* V_O–NH complex near the a-SiO2/a-InGaZnO4 interface (model 2), 1.7 Å from interface 1 on the amorphous SiO2 side: HISS (remark: one site in one model; not checked against measurements) energy released on binding a free NH radical (positive if bound), charge 0 throughout 7.10 eV, energy released on capture of a gas-phase NH radical (EF = E_VBM + Eg in amorphous InGaZnO4) 7.10 eV
* regular Si-Si bond with added NH near the interface of SiO2 on Si(001) (model 2), in the silicon, 1.9 Å away from interface 1: DFT-r2SCAN (remark: one site in one model; a lower structure may be missing; not checked against measurements) energy released on binding a free NH radical (positive if bound), charge 0 throughout 5.38 eV, binding energy (positive if bound) relative to a free NH radical (Fermi level at the VBM of Si) 5.38 eV, binding energy (positive if bound) relative to a free NH radical (Fermi level at mid-gap of Si) 5.38 eV, binding energy (positive if bound) relative to a free NH radical (Fermi level at the CBM of Si) 5.38 eV
* vacant O site with NH introduced, near the interface of amorphous Al2O3 on amorphous InGaZnO4, 1.5 Å from interface 1 on the amorphous InGaZnO4 side: DFT-r2SCAN (remark: one site in one model; the carrier is trapped on other atoms nearby; not checked against measurements) energy released on binding a free NH radical (positive if bound), charge +1 throughout 3.27 eV, energy released on binding a free NH radical (positive if bound), charge 0 throughout 4.65 eV
* vacant O site with NH introduced, near the interface of amorphous HfO2 on amorphous In2O3, 2.4 Å from interface 1 on the amorphous In2O3 side: DFT-HSE06 (remark: one site in one model; a lower structure may be missing; not checked against measurements) energy released on capture of a gas-phase NH radical (EF = E_VBM + Eg in amorphous In2O3) 1.96 eV
* vacant O site with NH introduced, near the interface of amorphous Al2O3 on amorphous InGa3Zn2O8, 0.7 Å from interface 1 on the amorphous Al2O3 side: HISS (remark: one site in one model; a lower structure may be missing; includes a wider rearrangement of the stack; not checked against measurements) energy released on binding a free NH radical (positive if bound), charge +2 throughout 1.89 eV, BE w.r.t. free NH radical (EF at amorphous InGa3Zn2O8 VB maximum, positive = bound) 1.89 eV, binding energy with respect to the gas-phase NH radical (positive when bound) for a Fermi level in the middle of the amorphous InGa3Zn2O8 band gap 1.89 eV, energy released on capture of a gas-phase NH radical (EF = E_VBM + Eg in amorphous InGa3Zn2O8) 5.68 eV